Calculated properties

LAK on r²SCAN geometries run on amorphous phase of In-Ga-Zn-O with 5:1:6 cation stoichiometry, O atom (bonded to 1 In and 3 Zn at 1.90 to 2.25 Å), pristine structure from quench run 2 (remark: such values missed their lab check; a learned potential made the glass) finished: quadrupole coupling C_Q of ¹⁷O = -1.30 MHz
optB88-vdW//rev-vdW-DF2 run on Pt(CH3)3Cp adsorbed on Si-terminated PtSi(011) (axes b < a < c) (remark: the same calculation in rev-vdW-DF2 missed its lab check) finished: formation energy (against Pt(CH3)3Cp(g)) = -0.91 eV, formation energy (against Pt(s), CH4(g) and H2(g)) = 8.39 eV
r²SCAN+rVV10 run on amorphous phase of Al₂O₃, one Kr atom, at one supercell's bottleneck, ringed by 5 Al and 5 O atoms and centred 1.56 Å from the nearest atom of the empty host, with a closest Kr–O contact of 2.46 Å (remark: a learned potential made the glass; bonds of the glass change; one of the path's saddles is unconfirmed, so the barrier may be too low; a lower path may be missing; the top is approximate, as no saddle converged) finished: length of the hop over the barrier = 4.8 Å, largest net move of an atom of the glass in the hop over the barrier = 1.2 Å, barrier of that single hop from its shallower side (at coarser settings) = 1.28 eV, barrier of that single hop from its deeper side (at coarser settings) = 4.90 eV
r²SCAN with HSE06 band edges run on rutile MgF2 [P42/mnm], Sb on Mg's site finished: zero phonon line (hole capture at charge 0) = 6.72 eV, relaxation energy (hole capture at charge 0) = 2.01 eV, mean phonon energy (hole capture at charge 0) = 50 meV, lower bound on the Huang Rhys factor (hole capture at charge 0) = 39.9, classical barrier to nonradiative capture (hole capture at charge 0) = 2.77 eV, emission width at 300 K (hole capture at charge 0) = 0.86 eV
r²SCAN-D4/SMD//B3LYP-D4 run on H₃PO₄-facilitated splitting of the Si–N linkage of Si(OH)₃-NHSi(OH)₃ (a molecular model of silicon nitride) by water in aqueous media, extra explicit waters: 3, etchant: 1 M, mechanism: associative (remark: this method missed its lab check; the change with temperature is unreliable; ωB97M-V's Si-N barriers are far below those from measured etch rates) finished: log10 of the Eyring rate per bond in s⁻¹ (80 °C, 1 mol/L of etchant) = 5.6, log10 of the Eyring rate per bond in s⁻¹ (160 °C, 1 mol/L of etchant) = 4.7
rev-vdW-DF2 run on CCHCC on Cu(111) finished: net Bader charge on the adsorbate = -1.08 e, work function change on adsorption (one adsorbate per 0.9 nm²) = -0.17 eV, highest harmonic wavenumber of the adsorbate = 3003 cm-1
r²SCAN ΔSCF on r²SCAN+rVV10 geometries run on fluorinated monoclinic HfO2(001), with 7.6 bridging F per nm², surface Hf atom (bonded to 4 O and 2 F; 1.1 Å below the surface's top heavy atom; one of 4 alike) (remark: its lab check passed, but had no case like this; one of several forms of this termination; the surface is metastable, as it has a lower form; less sure for a transition metal in a compound) finished: core-level Hf 4f7/2 binding-energy shift (relative to the substrate's own line) = 0.17 eV, initial-state part of the Hf 4f7/2 shift (relative to the substrate's own line) = -0.20 eV, final-state (screening) part of the Hf 4f7/2 shift (relative to the substrate's own line) = 0.37 eV
r²SCAN ΔSCF on r²SCAN+rVV10 geometries run on bare, unpassivated amorphous InGaZnO₄, surface In atom (bonded to 4 O, and to Cl of the adsorbate; 1.1 Å below the adsorbate-free surface's top heavy atom) beside intact adsorbed Si2Cl6, coverage 0.86 × 10¹⁴ cm⁻² (remark: its lab check passed, but had no case like this; one small patch, and a learned potential made the glass; at best metastable, as a reacted form is lower) finished: core-level In 3d5/2 binding-energy shift (relative to the substrate's own line) = 0.49 eV, initial-state part of the In 3d5/2 shift (relative to the substrate's own line) = 0.45 eV, final-state (screening) part of the In 3d5/2 shift (relative to the substrate's own line) = 0.04 eV
ωB97M(2)//PBE0-D3(BJ) run on gas-phase reaction AlMe2(NHEt) → AlHMe2 + HN=CHMe (remark: not checked against measurements; the saddle lies below the separated products) finished: activation enthalpy at 298 K (one step) = 149.7 kJ/mol
a collision-limit estimate on r²SCAN-D4//PBE0-D3(BJ) run on gas-phase reaction [ZrMe4]2 → 2 ZrMe4 (remark: not checked against measurements; at the collision or kT/h limit) finished: log10 of an upper bound on the high-pressure rate constant in s⁻¹ (200 °C) = 13.0
BEEF-vdW on rev-vdW-DF2 geometries run on bare Co(0001), ordered monolayer of the thiol C11H24OS (R-SH → RS* + ½ H2, R = 11-hydroxyundecyl), 4.76 molecules per nm², 1 per cell (remark: not checked against measurements) finished: reaction energy per molecule (from the uncoated surface and the gas, negative if favourable) = -1.89 eV, work function of the uncoated surface = 5.14 eV
B3LYP-D4/C-PCM run on second transition state in the aqueous cleavage of the Si-N bond of Si(NH2)3-N(SiH3)2 (a cluster model of silicon nitride) by HF with acetic acid, 3 further explicit waters, etchant at 1 mol/L, its parts already together, associative path; at this point: H transfer finished: Si-N distance (bond to the leaving group) = 1.757 Å, magnitude of the imaginary frequency = 485 cm-1
one-shot HSE06 on r²SCAN+rVV10 orbitals and geometries run on free-standing (100)-oriented anatase TiO₂ film (I41/amd, 8 cation layers thick), 7 adsorbed H₂O per face in a 2×1 cell (72 Å²) (remark: not checked against measurements; some molecules are loosely bound and turn easily; sensitive to the arrangement of H; one-shot gaps come out too wide in this compound; the k-mesh can miss a band edge) finished: electron affinity (mean of both faces) = 3.07 eV, calculated band gap (counting any surface states) = 4.3 eV
HSE06 hybrid DFT run on near-interface N vacancy in Si₂N₂O/Si(001), site with 3 bonded Si neighbours, 0.4 Å into Si from interface 2 (remark: one site in one model) finished: net spin moment (charge state 0) = 1 μB, shortest distance across the vacancy, Si-Si (charge state 0) = 2.49 Å, largest Hirshfeld spin of one atom, on Si (charge state 0) = 0.36 μB
HSE06 on r²SCAN+rVV10 geometries run on Be-doped orthorhombic Pbcn HfO₂ with 6.25% of cation sites doped and charge-compensating O vacancies on 3.12% of O sites, no applied stress, one SQS realization with cell contents Hf₃₀Be₂O₆₂ (remark: not checked against measurements) finished: calculated band gap (counting any defect levels) = 5.8 eV
ωB97X-D3(BJ) run on gaseous SiCl2(NMe3)⁻, doublet, in loosely held pieces, anion of: dichloro(trimethylamine)silicon finished: zero-point energy = 3.454 eV
RPBE on rescaled rev-vdW-DF2 geometries run on Ru(101̄1) with one Ru atom 4.4 Å below the surface replaced by Ge (remark: the same calculation in rev-vdW-DF2 missed its lab check on pure metals) finished: substitution energy (Ge taken from solid Ge, Ru returned to solid Ru) = 0.24 eV
TASK on r²SCAN+rVV10 geometries run on Pca2_1 Hf₀.₅Zr₀.₅O₂(001) ferroelectric capacitor with Si-terminated CoSi₂(001) electrodes under short-circuit boundary conditions, abrupt-interface monodomain model, ordered alloy, film thickness of 12 cation sheets, CoSi₂ in the fluorite structure epitaxially strained to the film, P vs. cubic fluorite (remark: the same calculation in r2SCAN+rVV10 missed its lab check; the electrode is strained by up to 5.1%; includes any change in the interface's bonding) finished: change in the electron barrier on polarization switching (pointing away from the electrode minus toward it) = -0.01 eV
scalar-relativistic r²SCAN run on free pair of neutral iron and tellurium atoms, different orbitals for different spins, lowest state found finished: net number of unpaired spins (0.3 Å apart) = 0.00, net number of unpaired spins (0.35 Å apart) = 4, net number of unpaired spins (0.4 Å apart) = 0.00, net number of unpaired spins (0.45 Å apart) = 2, net number of unpaired spins (0.5 Å apart) = 2, net number of unpaired spins (0.6 Å apart) = 2
ωB97M-V//ωB97X-D3(BJ) run on appearance of H⁺ from gaseous TeHCl under electron impact (co-products: TeCl + 2 e⁻) (remark: not checked against measurements) finished: thermochemical threshold energy at 0 K = 15.99 eV
r²SCAN + T-matrix and Boltzmann transport run on zinc-blende InP, erbium replacing indium, 1e20 neutral defects per cm³ at 300 K, in the relaxation time approximation (remark: this method missed its lab check) finished: phonon frequency (below which 50% of the heat is carried) = 1.2 THz, phonon mean free path (below which 50% of the heat is carried) = 200 nm
rev-vdW-DF2 run on the reaction Al(N(CH3)2)Br2* → AlBr2* + N(CH3)2* on Al-terminated Al3Ta(110) (remark: this method puts whole depositions too far uphill) finished: reaction energy (each species adsorbed separately) = 0.59 eV
r2SCAN meta-GGA run on a-In-Ga-Zn-O (In:Ga:Zn = 4:1:1) containing an F_i defect, fluoride site at q = -1, F–In bond lengths 2.16, 2.26 and 2.38 Å, EF at the CBM, referenced to ½F₂ (remark: a learned potential made the glass; not checked against measurements; one site in one model) finished: formation energy (charge -1) = -2.84 eV
DFT (PBEsol) run on wurtzite SrO, stress-free (remark: not checked against measurements; the wurtzite cell's phonons weren't tested) finished: energy relative to the rock-salt phase = 147.6 meV per formula unit